DFT results

- InRh2Zr (I4/mmm, No. 139): DFT (r2SCAN) average Rh Bader charge -1.03 e, average Zr Bader charge 1.69 e, average In Bader charge 0.37 e
- BaRh3Si6 (Cmcm): DFT (r2SCAN) DOS(E_F) 0.31 per eV per atom